B3Al3N5P (space group #156)
functional: DFT-PBE
volume per atom: 9.4 Å3/atom

Bi2PbSe4, freestanding sheet, uniaxial ΔL/L0 = +2% along the in-plane direction orthogonal to a shortest lattice vector
functional: DFT-PBEsol
IP: 5.91 eV

TaSiC2 (space group #186), (0001) in-plane biaxial strain of +3.6%
functional: DFT-PBEsol
remark: doubtful
ΔE vs. the undeformed cell: 37.01 meV/atom

cristobalite-type BPO4 (space group I-4)
functional: GW (G0W0 from PBE)
computed electronic band gap: 10.58 eV

BaCuCoAs2 (space group I-4m2)
functional: DFT-PBE
length of lattice vector a: 4.133 angstrom
c: 12.19 angstrom
crystallographic density Dx: 6.537 g/cm³
mean nearest-neighbour distance: 2.610 angstrom
shortest Cu–neighbor distance in the first coordination shell: 2.401 angstrom
longest center-to-vertex distance in the Cu coordination polyhedron: 2.401 angstrom

GaAuPAs (space group #25)
functional: PET-OMat-S (machine-learned potential)
min. optical phonon freq. at Γ (imag. as negative): 60.08 1/cm

ZrSn4S8Se2 (space group P3m1)
functional: optB88-vdW
hole effective mass (harmonic mean over directions): 0.594 m0

SnGe (space group #12)
functional: DFT (LDA)
electronic density of states near the Fermi level (within about 0.2 eV): 0.433 states/eV per atom

SnGeSi (space group C2/m), +1% biaxial strain in the (001) plane
functional: DFT-PBEsol
computed electronic band gap: 0.00 eV

HfZrGe2O8 (space group P2)
functional: mBJ
computed electronic band gap: 4.73 eV

In5Sb4As (space group #160), +1.5% strain applied along the [0001] axis
functional: DFT (LDA)
electronic density of states near the Fermi level (within about 0.2 eV): 0.036 states/eV per atom

zirconium monocarbide (ZrC) (space group #216), fixed SnC cell
functional: RPBE+SOC
computed electronic band gap: 0.42 eV

MoWGe2Si2 (space group #38), (001) in-plane biaxial strain of +2%
functional: DFT (r2SCAN)
length of lattice vector a: 4.708 angstrom
b: 4.713 angstrom
c: 7.936 angstrom
crystallographic density Dx: 9.075 g/cm³
mean nearest-neighbour distance: 2.608 angstrom
shortest Ge–neighbor distance in the first coordination shell: 2.590 angstrom

ZnMg2Si2 (space group #13)
functional: PET-OMAD-S (machine-learned potential)
ΔEf: 0.05 eV/atom

MoS2, sheet, +1.5% uniaxial strain in its plane, at right angles to a shortest lattice vector, other dimensions held
functional: hybrid DFT (HSE06)
IP: 6.38 eV

NbHfO4 (space group #115), -4.5% strain applied along the [100] axis
functional: MACE-MPA-0 (machine-learned potential)
volume per atom: 11.0 Å3/atom

BiAlPb2O6 (space group #225), at 8 GPa
functional: SevenNet-l3i5 (machine-learned potential)
volume per atom: 12.7 Å3/atom

CaZrNi6B (space group P4mm), on the lattice of CaZrPt6B
functional: DFT-PBEsol
electronic density of states near the Fermi level (within about 0.2 eV): 0.493 states/eV per atom

Sr2InTaO6 (space group C2/m)
functional: DFT (r2SCAN)
remark: doubtful: it includes the strain energy of another functional's geometry
relative total energy (P4/mmm phase taken as zero): -94.40 meV/atom

Mo2WTaS8 (space group #44), (010) in-plane biaxial strain of +2.4%
functional: r2SCAN+D3(BJ)
volume per atom: 19.0 Å3/atom

Lu4P2O3 (space group #187), fixed La4P2O3 cell
functional: HSEsol
remark: doubtful: the step to a band edge, which was taken from another method's bands, may not hold here
computed electronic band gap: 0.00 eV

V2CdP4O14 (space group #2)
functional: DFT-PBE
maximum spin magnetic moment on a single atom: 1.878 Bohr magnetons

SnSi5C2 (space group Cm), +1.5% biaxial strain in the (001) plane
functional: GFN1-xTB (tight binding)
computed electronic band gap: 0.00 eV

zinc silicon nitride (ZnSiN2) (space group #156), at 6 GPa
functional: DFT (LDA)
min. optical phonon freq. at Γ (imag. as negative): 165.7 1/cm

ScHfMg2Ca2Ge4 (space group #38), +1.6% equibiaxial strain in (001), other strain components zero
functional: DFT-PBEsol
mean nearest-neighbour distance: 2.738 angstrom
shortest Ge–neighbor distance in the first coordination shell: 2.469 angstrom
longest center-to-vertex distance in the Ge coordination polyhedron: 3.071 angstrom

HfWO5 (space group I4mm)
functional: DFT (r2SCAN)
remark: doubtful: it includes the strain energy of another functional's geometry
ΔEf: -2.79 eV/atom

SiGe (space group #15)
functional: GW (G0W0 from PBEsol)
computed direct band gap: 1.070 eV

Ni2TaHf (space group #123)
functional: DFT-PBEsol
volume per atom: 14.9 Å3/atom

ZrSnS2Se2, freestanding sheet
functional: HSE03
IP: 6.37 eV

NbCrS4 (space group #65), spin-paired calculation
functional: revPBE
computed electronic band gap: 0.00 eV

Pt2La3 (space group #148)
functional: DFT (r2SCAN)
volume per atom: 27.9 Å3/atom

Hf2SSe3 (space group #156)
functional: PET-OMat-S+D3(BJ) (machine-learned potential)
incompressibility: 40 GPa